CCSD(T)//ωB97X-D3(BJ) predicts that the gas-phase dissociative ionization e⁻ + In(vinyl) → In⁺ + C2H3 + 2 e⁻ (remark: not checked against measurements) has a thermochemical threshold energy at 0 K of 8.34 eV.
r2SCAN-D4//ωB97X-D3(BJ) gives the gas-phase dissociative ionization e⁻ + SnMe3(SiCl3) → SnMe2(SiCl3) + CH3⁺ + 2 e⁻ (remark: not checked against measurements) a thermochemical threshold energy at 0 K of 12.78 eV.
ωB97M-V//ωB97X-D3(BJ) predicts that the reaction HfCl₂(OH)₂(g) + e⁻ → HfCl(OH)₂⁺(g) + Cl(g) + 2e⁻ (remark: not checked against measurements) has a thermochemical threshold energy at 0 K of 12.21 eV.
PBE0-D3(BJ)//ωB97X-D3(BJ) gives gas-phase negative ion formation via e⁻ + SnF(OH) → Sn(OH) + F⁻ (remark: not checked against measurements) a thermochemical threshold energy at 0 K of 1.97 eV.